DFT results

formula & symmetry & experimental value & functional & result \\
\hline
AuIrBa2Ge & P4/nmm & - & r2SCAN & Re ε_r at 633 nm wavelength 0.26; optical dielectric constant (imaginary part, 633 nm) 11 \\
In3AuTi12 & P4/mmm & - & r2SCAN & volume magnetization μ_0M 0.69 T; spin polarisation at the Fermi level 50 % \\
Sn4GaMg4 & I4/mmm & - & r2SCAN & N(E_F) including spin-orbit coupling 0.43 per eV per atom \\
BaMgIrIn2 & P4/mmm & - & r2SCAN & absorptive part of the interband relative permittivity at 0.5 eV 8.3; absorptive part of the interband relative permittivity at 0.75 eV 7.4; absorptive part of the interband relative permittivity at 1 eV 8.2; absorptive part of the interband relative permittivity at 1.25 eV 10; absorptive part of the interband relative permittivity at 1.5 eV 12; absorptive part of the interband relative permittivity at 2 eV 16 \\
Zn3AuPdIrZr3 & P-6 & - & r2SCAN & calculated E_g^SOC 0.00 eV \\
Ba5Mg & Cmmm & - & r2SCAN & calculated band gap 0.00 eV \\
Ru2FeTa & P4/mmm & - & r2SCAN & reflectance at 450 nm 58 %; reflectance at 550 nm 61 %; reflectance at 633 nm 60 %; reflectance at 650 nm 60 % \\
bismuth oxide (Bi2O3) & Pbcn & Bi2O3 (α, monoclinic, P21/c): band gap 2.85 eV; Bi2O3 (β, tetragonal, P-421c): band gap 2.58 eV & HSE06 & calculated smallest direct gap 3.80 eV; calculated E_g^SOC 3.00 eV; calculated smallest direct gap including spin–orbit coupling (SOC) 3.43 eV \\
Ti2MnNiPt2Al2 & P-4m2 & - & r2SCAN & N(E_F) including spin-orbit coupling 0.41 per eV per atom; atomisation energy per atom including spin-orbit effects 5.10 eV atom⁻¹ \\
SnSr4N4 & P-1 & - & r2SCAN shifted to the HSE06 gap & n_∞ 2.39; electronic dielectric constant 5.73; real part of the complex refractive index at 589 nm 2.70; birefringence Δn at long wavelengths 0.085; Δn at 589 nm 0.185; absorption threshold for vertical transitions at α = 1 μm⁻¹ 1.92 eV \\
Al3Ir2NiSc3 & P-62m & - & r2SCAN & reflectance at 450 nm 58 %; reflectance at 550 nm 53 %; reflectance at 633 nm 56 %; reflectance at 650 nm 58 % \\
InAgK2F6 & R-3 & - & r2SCAN & non-SOC r2SCAN band gap 2.53 eV \\
La2NSe & R-3m & - & r2SCAN & 4p orbital population per Se atom (occupied states) 4.5; DOS-weighted average of E − E_F over occupied Se 4p states -3.79 eV \\
RePm6O12 & R-3 & - & r2SCAN shifted to the HSE06 gap & n_∞ 2.09; electronic dielectric constant 4.38; real part of the complex refractive index at 589 nm 2.12; birefringence Δn at long wavelengths 0.045; Δn at 589 nm 0.033; absorption threshold for vertical transitions at α = 1 μm⁻¹ 1.73 eV \\
Au2AgPtSr8 & P2/m & - & r2SCAN & 5d orbital population per Pt atom (occupied states) 9.6; DOS-weighted average of E − E_F over occupied Pt 5d states -2.97 eV; 4d orbital population per Ag atom (occupied states) 9.9; DOS-weighted average of E − E_F over occupied Ag 4d states -5.23 eV; 5d orbital population per Au atom (occupied states) 9.9; DOS-weighted average of E − E_F over occupied Au 5d states -4.87 eV \\
InAg5Y6 & Cmmm & - & r2SCAN & unscreened intraband plasma energy 3.32 eV; minimum unscreened ħω_p over polarizations 3.14 eV; lowest bulk plasmon energy 11.33 eV; plasmonic FOM (−Re ε/Im ε) at 633 nm 0.22; solar absorptance of an opaque sample 43 %; daylight transmittance of a 10 nm film 44 % \\
Mg2PtNpO8 & Cmmm & - & r2SCAN & V_zz(Mg) 0.34 ×10²¹ V/m²; asymmetry parameter of the electric field gradient at Mg 0.54; modulus of the magnesium nuclear quadrupole coupling e²Qq/h 1.64 MHz; maximum magnesium nuclear quadrupole resonance (NQR) frequency 0.468 MHz \\
Zn4Au8Y & I4/mmm & - & r2SCAN & 4d orbital population per Y atom (occupied states) 2.2; DOS-weighted average of E − E_F over occupied Y 4d states -3.30 eV; 5d orbital population per Au atom (occupied states) 9.8; DOS-weighted average of E − E_F over occupied Au 5d states -4.85 eV; 3d orbital population per Zn atom (occupied states) 10; DOS-weighted average of E − E_F over occupied Zn 3d states -7.87 eV \\
Zn2CoLa6 & P-62m & - & r2SCAN & absorptive part of the interband relative permittivity at 3 eV 9.2; absorptive part of the interband relative permittivity at 5 eV 5.3 \\
FeIr3 & Pm-3m & - & r2SCAN with spin–orbit coupling & magnetic anisotropy constant K -23.4 MJ/m³; magnetic anisotropy energy (MAE) -8.0 meV per magnetic atom \\
Li6Nd(BO3)3 & P21/c & - & r2SCAN & 44 component of the elastic stiffness tensor in Voigt notation 43.2 GPa; 55 component of the elastic stiffness tensor in Voigt notation 30.8 GPa; 66 component of the elastic stiffness tensor in Voigt notation 47.5 GPa; 15 component of the elastic stiffness tensor in Voigt notation 17.3 GPa; 25 component of the elastic stiffness tensor in Voigt notation -1.1 GPa; 35 component of the elastic stiffness tensor in Voigt notation 4.0 GPa \\
Rh3CoY4 & P4/mmm & - & r2SCAN & bandwidth of hyperbolic dispersion 0.00 eV; mean interband ε″ (800–2500 nm) 34 \\
Rh4Mn3Zr & Im-3m & - & r2SCAN & 4d orbital population per Zr atom (occupied states) 3.0; DOS-weighted average of E − E_F over occupied Zr 4d states -3.26 eV; 3d orbital population per Mn atom (occupied states) 5.5; DOS-weighted average of E − E_F over occupied Mn 3d states -2.63 eV; 4d orbital population per Rh atom (occupied states) 8.4; DOS-weighted average of E − E_F over occupied Rh 4d states -2.55 eV \\
SnAu4CuMg2 & R-3m & - & r2SCAN & absorptive part of the interband relative permittivity at 0.5 eV 70; absorptive part of the interband relative permittivity at 0.75 eV 55; absorptive part of the interband relative permittivity at 1 eV 40; absorptive part of the interband relative permittivity at 1.25 eV 33; absorptive part of the interband relative permittivity at 1.5 eV 29; absorptive part of the interband relative permittivity at 2 eV 22 \\